r²SCAN gives diffusion of Ru along the coincidence interface between Rh(111) and N-terminated TiN(111) (lattices matched 16:13 by surface cells, in-plane rotation 13.9°, TiN lattice strained to fit by -0.4% and -0.4%) (remark: this method missed its lab check; an idealized interface) a substitutional ruthenium energy relative to the most stable ruthenium state there of 0.00 eV and an energy of the Ru–vacancy complex on Rh sites above the most stable Ru configuration there of 0.41 eV.